Simulation summary

[r2SCAN] monoclinic ZrO2 (P21/c), vacancy of O next to interstitial H, in its lowest form at each charge (remark: one charge would lose its carrier to a band; not checked against measurements): trap level Et − Ev (−/2−) = 4.23 eV, d(ET − EV)/dp, -1/-2 level = 10 meV/GPa, pressure coefficient of the depth of the (-1/-2) charge transition level below the conduction band edge = -9 meV/GPa
[G0W0@r²SCAN + r²SCAN relaxation energies] ZnInGaO₄ (R3m), point defect Re_Ga (remark: spin-orbit coupling matters here, and is left out; less sure for a partly filled d or f shell; an unsure finite-size correction; the host's gap may be too narrow; not converged with the cell's size; not checked against measurements): trap level Et − Ev (4+/3+) = 0.74 eV
[HSE06] rhombohedral AlF₃, point defect Coᵢ (remark: a lower state may be missing; less sure for a partly filled d or f shell; the carriers may be the host's own; a charge may not be stable; the host's gap may be too narrow; the guest may have taken a host atom's site; this method missed its lab check): trap level Et − Ev (3+/2+) = 0.43 eV, trap depth Ec − Et (3+/2+) = 10.10 eV
[r2SCAN] single Sb impurity in carbon-doped silicon oxide (SiCOH) with 25% CH₂ bridging, mean over cells' lowest sites (remark: not checked against measurements; the glass is a bond-switching model; inside a band): trap level Et − Ev (3+/2+) = -0.74 eV, trap level Et − Ev (2+/+) = -0.21 eV